compound & system & theory & remark & result \\
\hline
gas-phase dissociative ionization e⁻ + Ge(O)Me2 → Ge(O)Me + CH3⁺ + 2 e⁻ & - & B2GP-PLYP-D3(BJ)//ωB97X-D3(BJ) & not checked against measurements & thermochemical threshold at 0 K 12.66 eV \\
clean Si(001)-2×1 with one As atom at the nearest top-layer site of the same type, not bonded to the site & reaction GeH4(g) → GeH3* + H* (dissociative adsorption) at the two atoms of one dimer (bare Si and bare Si), cell cross-section 2.36 nm² parallel to the surface & r²SCAN+rVV10 & - & d(Ge–Si) at the TS (bond formed) 3.00 Å; d(H–Si) at the TS (bond formed) 1.59 Å; R(Ge-H) in the transition-state geometry, bond broken 1.82 Å; lower bound on ν‡ (imaginary mode, absolute value) 228 1/cm \\
amorphous oxide with a metal composition of In:Ga:Zn = 2:2:1 & Zn atom (bonded to 4 O; 3.67 Å from the defect) at interstitial H (charge -1; as H on metal; nearest metals In at 1.8 Å, In at 2.1 Å, Ga at 3.3 Å, Zn at 3.4 Å and In at 3.6 Å) & r2SCAN & such values missed their lab check; a learned potential made the glass; usually not the lowest form at this charge & ⁶⁷Zn C_Q 25.2 MHz; EFG asymmetry parameter η 0.68 \\
Hf$_{0.5}$Zr$_{0.5}$O$_2$/SiO$_2$ (IL)/Si(001) & Si atom (bonded to 4 O at 1.61 to 1.64 Å; 2.9 Å into the amorphous SiO2 from the Si/SiO2 interface at the channel's upper face) in a stack & HSE06 ΔSCF & atoms' shifts narrowly missed their lab check; one small model of the interface; the frozen core made Si's shifts 12% too large in test molecules; includes this model's interface dipole & ΔE$_B$(Si 2p) referenced to the average line position inside the silicon 3.96 eV \\
isolated neutral Sr–Cd atom pair & lowest-lying electronic state obtained & scalar-relativistic r²SCAN & - & highest occupied molecular orbital energy at a separation of 0.7 Å -3.45 eV; highest occupied molecular orbital energy at a separation of 0.8 Å -3.58 eV; highest occupied molecular orbital energy at a separation of 0.9 Å -3.48 eV; highest occupied molecular orbital energy at a separation of 1 Å -3.49 eV; highest occupied molecular orbital energy at a separation of 1.1 Å -3.49 eV; highest occupied molecular orbital energy at a separation of 1.2 Å -3.44 eV \\
polar orthorhombic (Pca21) Hf0.5Zr0.5O2 & (111) film at +3% biaxial strain, one quasi-random Hf16Zr16O64 cell, single domain, axis 1 the long one and 3 along the polarization as counted from fluorite & LDA & not checked against measurements & elastic stiffness C$_{11}$ 313 GPa; elastic stiffness C$_{22}$ 379 GPa; elastic stiffness C$_{33}$ 376 GPa; elastic stiffness C$_{23}$ 115 GPa; elastic stiffness C$_{13}$ 87 GPa; elastic stiffness C$_{12}$ 110 GPa \\
decomposition of surface-bound CF$_3$C(O)O to surface-bound CF$_3$CO and oxygen adatom on Ru(0001) & - & harmonic transition-state theory on optB88-vdW//rev-vdW-DF2 & the same calculation in rev-vdW-DF2 missed its lab check on barriers & log10 k$_f$(200 °C) in s⁻¹ 5.1; log10 k$_f$(300 °C) in s⁻¹ 6.4; log10 k$_f$(400 °C) in s⁻¹ 7.4; log10 of the site-normalized backward rate constant in s⁻¹ at unit coverages, 300 °C 2.5 \\
ZnO & Sb on the Zn site (Sb$_\text{Zn}$), charge +3, atom: Zn with 3 O at 1.90 Å, 5.4 Å from the defect & HSE06 ΔSCF on r²SCAN geometries & such values missed their lab check, which had only other elements & binding-energy shift of the Zn 2p photoemission peak from its position in the defect-free material 1.72 eV \\
adsorbed Ta(CH$_3$O)$_5$ on the aluminum-terminated (110) surface of Al$_3$Ta already bearing 7.5 CH$_3$ per square nanometer & 1.86 nm² of surface per periodic cell & RPBE//rev-vdW-DF2 & the same calculation in rev-vdW-DF2 missed its lab check on clean surfaces & E$_{ads}$ (negative if bound) 0.49 eV \\
CH$_3$NC* + O* → CH$_2$NC* + OH* on Co(0001) & - & harmonic transition-state theory on RPBE//rev-vdW-DF2 & - & log₁₀(k$_1$/s⁻¹), forward step, per site with θ = 1 for each adsorbed reactant, T = 200 °C -2.7; log₁₀(k$_1$/s⁻¹), forward step, per site with θ = 1 for each adsorbed reactant, T = 300 °C -0.3; log₁₀(k$_1$/s⁻¹), forward step, per site with θ = 1 for each adsorbed reactant, T = 400 °C 1.4; log10 of the site-normalized backward rate constant in s⁻¹ at unit coverages, 300 °C 8.2 \\
the second transition state in the aqueous cleavage of the Si-O bond of Si(OH)3-OSn(OH)3 (a cluster model of a silicate of Sn) by HF with H3O⁺ & 3 further explicit waters, etchant at 1 mol/L, its parts already together, associative path; at this point: 2 H transfers & ωB97M-V/SMD//B3LYP-D4 & - & Wiberg bond order (WBO) of the silicon–oxygen bond to the leaving group 0.57; charge of the central Si in Knizia's intrinsic atomic orbital scheme 1.90 e; IAO atomic charge on the departing O atom -1.01 e \\
reaction Rh(C2H4)2(Cp)* + H* → Rh(C2H4)2* + CpH* on Si-terminated MnP-type RhSi(011) (axes b < a < c) & - & optB88-vdW//rev-vdW-DF2 & this method puts whole depositions too far uphill & ΔE of reaction with adsorbates at infinite separation -2.07 eV \\
(010) face of MnP-type PtSi with an isolated H adatom in each surface cell & A = 134 Å² per surface cell & LAK + Boltzmann transport & the same calculation in r2SCAN missed its lab check on pure metals & non-specularity 1 − p of electron scattering (0 if specular) 0.556; direction-averaged (ρ − ρ$_{bulk}$)·d per surface of a thick film 15.93 μΩ cm nm; resistivity increase due to surface scattering times film thickness, per surface, for thick films carrying current along [100] 17.12 μΩ cm nm; resistivity increase due to surface scattering times film thickness, per surface, for thick films carrying current along [001] 14.74 μΩ cm nm; diffuse electron scattering cross section per defect 31.7 Å²; Δ(ρt) relative to the clean surface, per defect per nm² 9.08 μΩ cm nm \\
bare amorphous InGaZnO4 & C atom (bonded to 3 H and C; one of 3 alike) of intact adsorbed dicobalt hexacarbonyl tert-butylacetylene, coverage 0.86 per nm² & HSE06 ΔSCF on r²SCAN+rVV10 geometries & its lab check passed, but had no case like this; one small patch, and a learned potential made the glass & C 1s core ionization energy (relative to the vacuum level of the surface with no adsorbate, calibrated using one experimental peak) 290.29 eV \\
bare Au(111) & ordered monolayer of the phosphonic acid C6H7O3P (R-PO(OH)2 → RPO3H* + ½ H2, R = phenyl) & rev-vdW-DF2 & this kind of calculation missed its lab check; without the herringbone reconstruction & most stable coverage by energy per molecule (among 3.43, 3.92 and 4.58) 4.58 molecules/nm² \\
Si & interstitial Nb atom (Nb$_\text{i}$), overall spin moment 1 μB when the defect charge is 0, 0 μB when it is -1 & r2SCAN & from an extrapolated curve; such barriers missed their lab check, and real ones can be far lower & classical activation energy for hole capture at charge -1, from the CC diagram 1.69 eV \\